1. MnSbO2(OH) in Cc: r²SCAN+U mass per unit volume 4.83 g/cm^3
2. lanthanum gold antimonide La2Au6Sb3 in C2/m, spin-unpolarized: r2SCAN mass per unit volume 11.20 g/cm^3, cohesive energy Ec 3.88 eV per atom, density of states at the Fermi level 0.27 per eV per atom
3. CaPb(BO3)2 in R-3: r2SCAN mass per unit volume 5.20 g/cm^3, decomposition energy ΔEd (compound minus competing phases) -11 meV per atom, cohesive energy Ec 5.79 eV per atom
4. NaBiSnS4 in Pnma: r2SCAN mass per unit volume 4.74 g/cm^3, decomposition energy ΔEd (compound minus competing phases) 41 meV per atom, cohesive energy Ec 3.31 eV per atom
5. zinc cobalt sulfide ZnCo2S4 in Pnma: r2SCAN mass per unit volume 4.77 g/cm^3, decomposition energy ΔEd (compound minus competing phases) 178 meV per atom, cohesive energy Ec 3.70 eV per atom
6. cobalt iron fluoride CoFeF6 in P-1: r²SCAN+U mass per unit volume 3.75 g/cm^3, decomposition energy ΔEd (compound minus competing phases) 5 meV per atom
7. iron nitride Fe5N4 in R3m: r2SCAN mass per unit volume 5.60 g/cm^3, cohesive energy Ec 4.66 eV per atom
8. SbAsClF7 in P-1: r²SCAN+D4 mass per unit volume 3.54 g/cm^3
9. La-Mg-Cu compound LaMgCu2 in Fm-3m, spin-unpolarized: PBE mass per unit volume 5.83 g/cm^3, cohesive energy Ec 3.35 eV per atom, density of states at the Fermi level 1.07 per eV per atom
10. barium iron sulfide Ba3FeS5 in I4/mcm: r2SCAN mass per unit volume 4.29 g/cm^3, decomposition energy ΔEd (compound minus competing phases) 49 meV per atom, cohesive energy Ec 4.60 eV per atom, density of states at the Fermi level 0.57 per eV per atom
11. Ce-Au-In compound CeAuIn in P-62m: PBE mass per unit volume 10.06 g/cm^3, decomposition energy ΔEd (compound minus competing phases) -20 meV per atom, cohesive energy Ec 3.88 eV per atom, density of states at the Fermi level 2.49 per eV per atom
12. lithium copper oxide LiCuO2 in Pmmn: r2SCAN mass per unit volume 5.01 g/cm^3, decomposition energy ΔEd (compound minus competing phases) 52 meV per atom, cohesive energy Ec 4.02 eV per atom
13. tantalum osmium antimonide TaOsSb in F-43m: PBE mass per unit volume 13.55 g/cm^3, decomposition energy ΔEd (compound minus competing phases) -41 meV per atom, cohesive energy Ec 6.63 eV per atom
14. Pb2MoO5 in C2/m: PBE mass per unit volume 6.57 g/cm^3, decomposition energy ΔEd (compound minus competing phases) -20 meV per atom, cohesive energy Ec 5.15 eV per atom; vs lab value: density = 7.1 g/cm³ (single crystal)
15. potassium cobalt sulfide KCoS2 in C2/c: r2SCAN mass per unit volume 2.80 g/cm^3, cohesive energy Ec 3.69 eV per atom, density of states at the Fermi level 0.274 per eV per atom
16. NiPS3 in C2/m: r²SCAN+rVV10 mass per unit volume 3.33 g/cm^3, decomposition energy ΔEd (compound minus competing phases) -64 meV per atom, cohesive energy Ec 3.96 eV per atom
17. rubidium sodium thallium selenide Rb2Na3TlSe4 in P42/mcm: r²SCAN+rVV10 mass per unit volume 4.13 g/cm^3, decomposition energy ΔEd (compound minus competing phases) 11 meV per atom, cohesive energy Ec 2.91 eV per atom
18. spinel LiTi2O4 in Fd-3m: r2SCAN mass per unit volume 3.75 g/cm^3, decomposition energy ΔEd (compound minus competing phases) -14 meV per atom, cohesive energy Ec 6.29 eV per atom, density of states at the Fermi level 0.28 per eV per atom
19. HP-KB3O5: r²SCAN+rVV10 mass per unit volume 2.77 g/cm^3, decomposition energy ΔEd (compound minus competing phases) -8 meV per atom, cohesive energy Ec 6.41 eV per atom
20. lanthanum rhodium silicide LaRh4Si4 in I422: r2SCAN mass per unit volume 7.16 g/cm^3, decomposition energy ΔEd (compound minus competing phases) 213 meV per atom, cohesive energy Ec 5.72 eV per atom, density of states at the Fermi level 0.43 per eV per atom
21. Tl2Pt3SeS3 in Pm: r²SCAN+rVV10 mass per unit volume 10.22 g/cm^3, decomposition energy ΔEd (compound minus competing phases) 43 meV per atom, cohesive energy Ec 4.35 eV per atom
22. Ba2HfP2S in P-3m1: r²SCAN+rVV10 mass per unit volume 5.66 g/cm^3, cohesive energy Ec 5.19 eV per atom
23. manganese rhodium germanide Mn2Rh3Ge in I4/mmm: r²SCAN+rVV10 mass per unit volume 9.95 g/cm^3, decomposition energy ΔEd (compound minus competing phases) -17 meV per atom, cohesive energy Ec 5.32 eV per atom, density of states at the Fermi level 0.17 per eV per atom
24. copper magnesium oxide Cu2MgO2 in P-3m1: PBE mass per unit volume 5.85 g/cm^3, decomposition energy ΔEd (compound minus competing phases) 214 meV per atom, cohesive energy Ec 4.05 eV per atom, density of states at the Fermi level 0.78 per eV per atom